Computed values

ilmenite-type ZnSiO3, +2% biaxial strain in the (10-10) plane, other dimensions held by LAK => calculated bandgap 4.40 eV